First-principles data

Formula & Theory & Remark & Binding energy of the free neutral atom to the sheet (positive if bound) [eV] \\
\hline
free-standing 2H-MoSe₂ monolayer with an adsorbed Co atom & rev-vdW-DF2 & not checked against measurements & 2.33 \\